{"formula": "TiNb3Mo2C3", "sg": "P3m1", "xc": "PET-OMat-S (machine-learned potential)", "E_f [eV/atom]": -0.43}
{"formula": "Ti4Si3Ge", "sg": "Pmmm", "xc": "DFT (PBE)", "density [g/cm^3]": 4.819, "avg. NN distance rNN [Å]": 2.628}